Calculated properties

Calculations on BaFBr (space group P4/nmm) (on the lattice of BaFCl) with r2SCAN meta-GGA yield an average nearest-neighbor distance ⟨dNN⟩ of 2.835 Å and a ⟨dNN⟩ (Br site, 9-fold coordination) of 3.328 Å.
With GGA-PBE, we obtain for L12-ordered CuAu₃ (using the LiAu₃ cell parameters) an average nearest-neighbor distance ⟨dNN⟩ of 2.883 Å and a ⟨dNN⟩ (Cu site, 12-fold coordination) of 2.883 Å.
With GGA-PBEsol, we obtain for Mg1 O5 Sn2 (space group Cmcm, orthorhombic) (using the MgBi₂O₅ cell parameters) an average nearest-neighbor distance ⟨dNN⟩ of 2.121 Å and a ⟨dNN⟩ (Sn site, 6-fold coordination) of 2.177 Å.
With GGA-PBE, we obtain for Se6 Si1 W6 Zn1 (space group P-6, hexagonal) ([0001] axis strained by +2.25%, remaining dimensions unchanged) an average nearest-neighbor distance ⟨dNN⟩ of 2.664 Å, a d_min(W–first shell) of 2.590 Å and a maximum distance from W to its first-shell neighbors of 2.825 Å.
Calculations on PdRuSi2 (space group P21/m) (+2% biaxial strain in the (001) plane, other dimensions held) with GGA-PBE yield an average nearest-neighbor distance ⟨dNN⟩ of 2.455 Å, a d_min(Si–first shell) of 2.433 Å and a maximum distance from Si to its first-shell neighbors of 3.185 Å.
Calculations on a freestanding sheet of Se1 Te1 W1 (using the TiSeTe cell parameters) with GGA-PBE yield an average nearest-neighbor distance ⟨dNN⟩ of 2.644 Å, a height difference Δz between the highest and lowest atoms of 3.510 Å and a ⟨dNN⟩ (W site, 6-fold coordination) of 2.685 Å.
Calculations on Sr3Zr2O7 (space group I4/mmm) (on the lattice of Sr3Ti2O7) with GGA-PBE yield an average nearest-neighbor distance ⟨dNN⟩ of 2.116 Å and a ⟨dNN⟩ (Zr site, 6-fold coordination) of 2.002 Å.
With GGA-PBEsol, we obtain for Fe3NiB4 (space group Imm2) (+2.4% biaxial strain in the (010) plane, other dimensions held) an average nearest-neighbor distance ⟨dNN⟩ of 1.982 Å, a d_min(Ni–first shell) of 2.147 Å and a maximum distance from Ni to its first-shell neighbors of 2.199 Å.